formula & space group & theory & result \\
\hline
AgZn2In & Cm & r2SCAN & volume-normalised absorption cross-section of a small spherical particle in water over 400–700 nm 7.0 μm²/μm³; volume-normalised absorption cross-section of a small spherical particle in water over 700–1350 nm 2.6 μm²/μm³ \\
Sc$_{2}$Zr$_{3}$Zn$_{2}$ & R3m & r2SCAN & interband part of Im ε(ω) at a photon energy of 3 eV 16; interband part of Im ε(ω) at a photon energy of 5 eV 6.7 \\
YbPtZn & Pnma & r2SCAN & Pt–Zn nearest-neighbor distance 2.60 Å; Yb–Pt nearest-neighbor distance 2.93 Å \\
AcCuIrO5 & P-1 & r2SCAN & Cu–O nearest-neighbor distance 1.84 Å; Ir–O nearest-neighbor distance 1.91 Å; Ac–O nearest-neighbor distance 2.54 Å \\